Task: estimate the r2SCAN on HSE06 geometries result for Cr incorporated on the Ge sublattice in tetragonal GeO2 (charge +1, spin 1/2, about D2h symmetry).
Answer: total chromium spin population 1.25 electrons, total germanium spin population 0.04 electrons and total oxygen spin population -0.30 electrons